* (110) surface of molybdenum with one adatom, added Mo atom (originally bonded to 4 Mo) carrying 3 hfac, surface area of 1.75 nm² per cell: r2SCAN+rVV10 (remark: a state may be metastable; crowded by its periodic images) remaining surface coordination of the Mo atom, ligands excluded 4